| Compound | Space group | Case | Theory | Remark | Result |
|---|---|---|---|---|---|
| HfTa2N | P4/nmm | - | HSE12s+SOC | - | theoretical electronic band gap 0.0 eV |
| CO2 | Pbcn | at 3 GPa | HSE06+D3 | doubtful: two programs disagree under rVV10 | volume change -19.66 % |
| AuGeSb | F-43m | - | rev-vdW-DF2 | - | spectral reflectance at 589 nm 66.02 %; refractive index n (λ = 589 nm) 2.982; k at 589 nm 4.387; refractive index n (λ = 193 nm) 0.735; k at 193 nm 2.246 |
| CdLaPd2 | R-3m | - | DFT-PBEsol | - | density of states N(E) averaged over approximately EF ± 0.2 eV 0.518 states/eV per atom; mean Fermi velocity ⟨vF⟩ 4.947 10⁵ m/s |